DFT results

| Compound | System | Method | Remark | Core-level Hf 4f7/2 binding energy (from the vacuum level of the adsorbate-free surface, calibrated to one measured line) [eV] |
|---|---|---|---|---|
| fluorinated (001) surface of monoclinic HfO₂ with a bridging F coverage of 7.6 nm⁻² | surface Hf atom (bonded to 4 O and 2 F, and to F of the adsorbate; 1.1 Å below the adsorbate-free surface's top heavy atom) beside reacted hexafluoroacetylacetone (enol) (split into C5HF6O2 (on Hf) and H (on O)), 0.95 nm⁻² coverage | HSE06 ΔSCF on r²SCAN+rVV10 geometries | its lab check passed, but had no case like this; one of several forms of this termination; the surface is metastable, as it has a lower form; its calibration, in a metal, may not carry over; other products may be lower; less sure for a transition metal in a compound | 22.77 |